Computed values

## hexagonal lanthanum(III) oxide, Fe_La, charge +1, spin 3, about Cs symmetry, nucleus: La with 7 O at 2.32 to 2.73 Å, 3.38 Å from the atom with the most spin, mean of 2 alike
HSE06 hybrid DFT results
remark: hardly checked against measurements for such a metal; the isotropic part lacks core polarization
lanthanum-139 principal hyperfine constant closest to zero: 3.59 MHz
principal ¹³⁹La hyperfine coupling of second-largest magnitude: 3.64 MHz
largest-magnitude principal value of the HFC tensor A(¹³⁹La): 5.51 MHz